DFT results

With r²SCAN, we obtain for SrIn₂WTe₆ (space group P-1, triclinic) an E_form of -0.63 eV per atom. Calculations on NaCdOF (space group P4/mmm, tetragonal) with r²SCAN+rVV10 yield an E_form of -2.12 eV per atom. With r²SCAN, we obtain for Li₁₁RhGa₄ (space group P-43m, cubic) a bulk modulus K of 33 GPa. With r²SCAN+U, we obtain for NaLi₃Mo₂Tc₂O₁₂ (space group Pn-3, cubic) a bulk modulus K of 157 GPa.